Simulation summary

compound  space group  case  theory  remark  result
Ba2Si(010) slab  Pnma  t_film = 5.3 Å  SevenNet-0+D3(BJ) (machine-learned potential)  -  γ_surf 0.3 J/m2
Ni3Au3Te8  R-3m  In incorporated on the Au sublattice (6-fold site), substituted fraction x = 1/6  r2SCAN+SOC  -  electronic density of states near the Fermi level (within about 0.4 eV) 0.573 states/eV per atom
orthorhombic CoSe2  -  Al incorporated on the Co sublattice, substituted fraction x = 1/8  DFT (r2SCAN)  -  unit cell dimension a 4.935 angstrom; lattice constant b 5.860 angstrom; lattice parameter c 3.621 angstrom; avg. dopant–NN distance (6 neighbors) 2.501 angstrom; per-atom volume change ΔV/V_0 2.668 %
Sc4PtZn2Ga  R-3m  Lu incorporated on the Sc sublattice (8-fold site), substituted fraction x = 1/16  DFT (r2SCAN)  -  substitutional energy 0.1 eV
Co11Cu3  P-6m2  -  DFT (r2SCAN)  -  electronic density of states near the Fermi level (within about 0.4 eV) 0.738 states/eV per atom; near-E_F spin polarization -64.37 %; highest spin moment of any atom 1.815 μ_B
Ni2SnSb  P-6m2  -  DFT (PBEsol)  -  electronic density of states near the Fermi level (within about 0.4 eV) 0.486 states/eV per atom
ScRhAs  P-62m  -  DFT (PBEsol)  -  elastic stiffness coefficient c33 226.2 GPa; elastic stiffness coefficient c44 75.71 GPa; polycrystalline Poisson's ratio ν (Hill average) 0.314; aggregate compressional wave velocity V_P 5.741 km s⁻¹; polycrystalline transverse sound velocity 2.988 km s⁻¹; θ_D^el 395.3 K
Sr2SbBr(11-20) slab  R-3m  t_film = 4.7 Å  DFT (PBEsol)  -  CBM depth below vacuum 2.6 eV
Cs2In2As2S  -  (110) slab, thickness: approx. 12 Å, indexing: ordered cell, substitution: Tl for outermost Cs  SCAN+rVV10  -  CBM depth below vacuum 3.4 eV
WNiAl  Cmmm  -  r2SCAN+rVV10  -  cell volume per atom 13 Å³ per atom
La5PtZn4(101) slab  P4/mmm  t_film = 14.5 Å  DFT (PBEsol)  doubtful: the cell, or its vacuum, may be too small for this result  γ_surf 1.0 J/m2
Fe2Al(0001) slab  P-3m1  t_film = 12.7 Å  DFT (r2SCAN)  -  net magnetic moment μ 1.7 μ_B/atom
ScBiSb2Se6  -  two-dimensional (2D) nanosheet  mTASK  doubtful  CBM depth below vacuum 3.8 eV
Sn5Ge5Si2  P3m1  C incorporated on the Ge sublattice (site 1 of 5), substituted fraction x = 1/15  hybrid DFT (HSE06)  -  substitutional energy 2.3 eV
FeCr2Te4  C2/m  -  DFT (r2SCAN)  -  electronic density of states near the Fermi level (within about 0.4 eV) 0.368 states/eV per atom; near-E_F spin polarization -4.72 %; highest spin moment of any atom 3.414 μ_B
Ge3Si2C  P3m1  -  hybrid DFT (HSE06)  -  electronic density of states near the Fermi level (within about 0.2 eV) 0.059 states/eV per atom